## amorphous Ta3N5 with one added K atom, Fermi energy at midgap
r2SCAN+rVV10 on r2SCAN geometries results
remark: not checked against measurements; a learned potential made the glass
thermodynamically stable charge state: 1 e

## clean Ni(111) single-crystal surface, ordered monolayer of the phosphonic acid C2H7O3P (R-PO(OH)2 → RPO3H* + ½ H2, R = ethyl)
r2SCAN+rVV10 on rev-vdW-DF2 geometries results
remark: this kind of calculation missed its lab check
optimal packing density among 3.21, 3.85 and 4.81 (lowest energy per molecule): 4.81 molecules/nm²

## zinc blende ZnO with Li on 4.17% of the cation sites and Sc on 4.17% of the cation sites, stress-free, one quasi-random Zn44Li2Sc2O48 cell
r²SCAN results
remark: not checked against measurements
unit-cell edge length a: 4.559 Å

## 1st intermediate of Si-O cleavage by aq. HF2⁻ (Si(OH)3-OSi(OSiH3)3, cluster model for SiO2), 3 further explicit waters, etchant at 1 mol/L, associative path; at this point: adduct
B3LYP-D4/C-PCM results
Si-O bond distance (bond to the leaving group): 1.757 Å
new-bond length d(Si–F): 1.750 Å
angle θ between the newly formed bond and the bond to the leaving group (LG): 180 °

## uncovered (100) face of copper, surface Cu atom (bonded to 8 Cu, and to F of the adsorbate; 0.1 Å above the adsorbate-free surface's top heavy atom; one of 4 alike) beside reacted NF3 (split into FN (on Cu) and 2 × F (on Cu)), coverage = 0.99/nm2
PBEsol ΔSCF on r2SCAN+rVV10 geometries results
remark: its lab check passed, but had no case like this; other products may be lower
Cu 2p3/2 binding energy (referenced to the Fermi level, calibrated to one measured line): 932.17 eV
Cu 2p3/2 binding energy shift relative to the substrate peak: -0.64 eV

## baddeleyite-type HfO2, pair made of Si on the Hf site and C on the O site, charge -1, spin 1/2, on the O site with 4 Hf at a mean 2.20 Å, about C1 symmetry, nucleus: Hf with 6 O at 2.03 to 2.26 Å and 1 C at 2.38 Å, 2.38 Å from the atom with the most spin
r2SCAN on HSE06 geometries results
remark: this charge is never the stable one
Voronoi spin population of the atom: 0.057 electrons

## amorphous Ga-Zn-O with Ga:Zn = 5:1, Zn atom (bonded to 5 O; 3.65 Å from the defect) at an O vacancy with one H 2.1 Å away (charge -1; as H on metal; the missing O was bonded to 3 Ga; the metals nearest to the vacant site are Ga at 1.5 Å, Ga at 1.7 Å, Ga at 2.5 Å, Ga at 3.5 Å and Zn at 3.5 Å)
r²SCAN results
remark: such values missed their lab check; a learned potential made the glass; metals trap two of the electrons; the sign means little, as η is near 1
⁶⁷Zn quadrupole coupling constant (C_Q): -20.9 MHz
electric field gradient asymmetry parameter: 0.90

## H3PO4 attack on cluster-modeled low-k organosilicate (Si(OH)F2-CH3) in water with Si-C bond rupture, 3 extra explicit H2O, [etchant] = 1 M, associative pathway
B3LYP-D4/C-PCM results
remark: this method missed its lab check
increase in Gibbs energy at 25 °C across the pair of points setting the barrier in ωB97M-V: 170.7 kJ/mol

## the reaction C2H5* → C2H4* + H* on Al-terminated NiAl(100)
harmonic transition-state theory on rev-vdW-DF2 results
remark: this method missed its lab check on barriers
decadic logarithm of the forward rate coefficient in s⁻¹ at 200 °C: 2.9
decadic logarithm of the forward rate coefficient in s⁻¹ at 300 °C: 4.5
decadic logarithm of the forward rate coefficient in s⁻¹ at 400 °C: 5.6
log10(k_rev/s⁻¹) at 300 °C, per site at unit coverages: 0.6

## gaseous NbF5(OMe2), name: (dimethyl ether)pentafluoroniobium
ωB97M-V//ωB97X-D3(BJ) results
O 2p AO contribution to the ionized MO (vertical ionization): 63 %
H 1s AO contribution to the ionized MO (vertical ionization): 21 %
C 2p AO contribution to the ionized MO (vertical ionization): 10 %
root-mean-square radius of the orbital emptied on vertical ionisation: 1.5 Å

## ZnInGaO4 in R3m, Si on the O site, site: O, ordered, coordinated by 1 Zn + 3 In, charge +4, Si relaxed off the lattice site, akin to an interstitial adjacent to a vacancy, no free-carrier scattering, 1e20 defects/cm³, averaged over directions
PBEsol (partly with r2SCAN force constants) + T-matrix and Boltzmann transport results
remark: the same calculation in r2SCAN missed its lab check on dopants that give free carriers; the defect's scattering is probably a little low; the real, disordered material conducts heat much less well; rough, as an atom is too loosely held to be harmonic
κ_lat at 300 K with the defect modeled as a pure force-constant perturbation: 10.8 W/m-K

## ordered AlSb0.75As0.25 in P-43m, H interstitial defect, alloy with ordered site occupancies
G0W0@r2SCAN + r2SCAN+rVV10 relaxation energies results
remark: a lower state may be missing; spin-orbit coupling matters here, and is left out; not converged with the cell's size; not checked against measurements
(+1/-1) defect level above the top of the valence band: 0.68 eV

## Ge-I, substitutional Hg, at the measured lattice, charge -1, spin 1/2, about Cs symmetry, nucleus: Ge with 4 Ge at 2.44 to 2.46 Å, 6.23 Å from the atom with the most spin, mean of 2 alike
r2SCAN on HSE06 geometries results
remark: probably depends on the cell's size; sensitive to the k-mesh
Voronoi spin population of the atom: 0.029 electrons

## TS2 (aqueous Si–Sn cleavage by HF2⁻, SiH2(OH)-SnH3 cluster model of SiGeSn), 3 further explicit waters, etchant at 1 mol/L, associative path; at this point: Si-Sn breaks
ωB97M-V/SMD//B3LYP-D4 results
Wiberg bond index of the Si–Sn bond to the leaving group: 0.51
IAO partial charge of the central Si: 1.22 e
leaving Sn atom charge (IAO): 0.04 e

## bond-breaking step that turns adsorbed SiCl3N(CH3)2 into adsorbed SiCl2N(CH3)2 plus chlorine adatom on Si/Ti-terminated Ti5Si3(0001)
RPBE//rev-vdW-DF2 results
remark: the program warned about an electronic state; the saddle is mainly another motion than the bond's breaking; the reactant is unbound in this method, so this means little; the top lies below the separated reactants or products
activation barrier relative to the adsorbed reactant: -0.20 eV

## first intermediate in the aqueous oxidation of the Si-Si bond of Si(SiH3)F2-SiH3 (a cluster model of silicon) by HO2⁻, 6 further explicit waters, etchant at 1 mol/L, multistep oxidation; at this point: adduct
ωB97M-V/SMD//B3LYP-D4 results
Si-Si WBO (bond to leaving group): 0.91
IAO partial charge of the central Si: 1.16 e
leaving Si atom charge (IAO): 0.31 e
Si-O WBO (newly formed bond): 0.37